First-principles data

1. bare tungsten(110), reaction C6H13S* + H2O → HexSH + OH* at a full inhibitor layer of hexanethiol (bound by HexSH → C6H13S* + ½ H2; 6.1 per nm²), 1.48 nm² surface unit cell, gas-phase pressure of 10 Pa: transition-state theory on optB88-vdW//r²SCAN+rVV10 (remark: r2SCAN+rVV10 missed its lab check on layers' densities and losses; a higher saddle may lie on the way; an unconfirmed saddle; the reference surface relaxed to a lower form; the saddle may be that of another motion; with estimated vibrations) log10 of the reverse rate constant in s⁻¹ (250 °C) 12.2, log10 of the reaction probability per collision (250 °C) -19.0